DFT results

Task: estimate the r2SCAN result for LaNbO4 (space group I41/a) (at 600 K).
Answer: frequency below which phonons contribute 50% of κL in 100 nm grains 70 1/cm and frequency below which phonons contribute 90% of κL in 100 nm grains 368 1/cm

Task: estimate the r²SCAN+rVV10 result for CsSm₂CuSe₄ (space group Cmcm) (T = 300 K).
Answer: frequency below which phonons contribute 50% of κL in 100 nm grains 43 1/cm and frequency below which phonons contribute 90% of κL in 100 nm grains 88 1/cm

Q: What does r²SCAN+U give for La₂CoCrO₆ (space group P2₁/c) (T = 600 K)?
A: The frequency below which phonons contribute 50% of κL in 100 nm grains is 72 1/cm and the frequency below which phonons contribute 90% of κL in 100 nm grains is 319 1/cm.

Task: estimate the r2SCAN result for Chevrel-phase Mo₃Te₄ (T = 600 K).
Answer: frequency below which phonons contribute 50% of κL in 100 nm grains 29 1/cm and frequency below which phonons contribute 90% of κL in 100 nm grains 54 1/cm

Task: estimate the r2SCAN result for Na₁₄Cd₂O₉ (space group P-3) (T = 300 K).
Answer: frequency below which phonons contribute 50% of κL in 100 nm grains 55 1/cm and frequency below which phonons contribute 90% of κL in 100 nm grains 163 1/cm

Q: What does r²SCAN+rVV10 give for Mg₂Ga₂Se₄S (space group P-3m1) (T = 600 K)?
A: The frequency below which phonons contribute 50% of κL in 100 nm grains is 62 1/cm and the frequency below which phonons contribute 90% of κL in 100 nm grains is 115 1/cm.

Q: What does r²SCAN+rVV10 give for BaSr₃Te₄ (space group Pm-3m) (T = 300 K)?
A: The frequency below which phonons contribute 50% of κL in 100 nm grains is 59 1/cm and the frequency below which phonons contribute 90% of κL in 100 nm grains is 88 1/cm.

Q: What does r2SCAN give for AlCr₄Se₈ (space group F-43m) (T = 600 K)?
A: The frequency below which phonons contribute 50% of κL in 100 nm grains is 47 1/cm and the frequency below which phonons contribute 90% of κL in 100 nm grains is 113 1/cm.

Q: What does r²SCAN+U give for Co2TeO6 (space group P42/mnm) (at 600 K)?
A: The frequency below which phonons contribute 50% of κL in 100 nm grains is 143 1/cm and the frequency below which phonons contribute 90% of κL in 100 nm grains is 311 1/cm.

Task: estimate the r²SCAN+rVV10 result for Sr₂Bi₂O₂Te₃ (space group C2/m) (T = 600 K).
Answer: frequency below which phonons contribute 50% of κL in 100 nm grains 40 1/cm and frequency below which phonons contribute 90% of κL in 100 nm grains 138 1/cm

Q: What does r2SCAN give for BaSn(PO₄)₂ (space group P-3) (T = 300 K)?
A: The frequency below which phonons contribute 50% of κL in 100 nm grains is 73 1/cm and the frequency below which phonons contribute 90% of κL in 100 nm grains is 271 1/cm.

Q: What does r²SCAN+rVV10 give for Ba3BiN (space group P63/mmc) (at 300 K)?
A: The frequency below which phonons contribute 50% of κL in 100 nm grains is 47 1/cm and the frequency below which phonons contribute 90% of κL in 100 nm grains is 253 1/cm.

Task: estimate the r²SCAN+U result for NiTaO4 (space group P2/c) (at 300 K).
Answer: frequency below which phonons contribute 50% of κL in 100 nm grains 87 1/cm and frequency below which phonons contribute 90% of κL in 100 nm grains 305 1/cm

Q: What does r²SCAN+rVV10 give for calcium chlorite (Ca(ClO₂)₂) (space group Ccce) (T = 600 K)?
A: The frequency below which phonons contribute 50% of κL in 100 nm grains is 74 1/cm and the frequency below which phonons contribute 90% of κL in 100 nm grains is 203 1/cm.

Q: What does r2SCAN give for Cs₃AuGe₄ (space group Pmmn) (T = 300 K)?
A: The frequency below which phonons contribute 50% of κL in 100 nm grains is 23 1/cm and the frequency below which phonons contribute 90% of κL in 100 nm grains is 58 1/cm.

Q: What does r2SCAN give for SnSi₂S₆ (space group C2/c) (T = 600 K)?
A: The frequency below which phonons contribute 50% of κL in 100 nm grains is 39 1/cm and the frequency below which phonons contribute 90% of κL in 100 nm grains is 138 1/cm.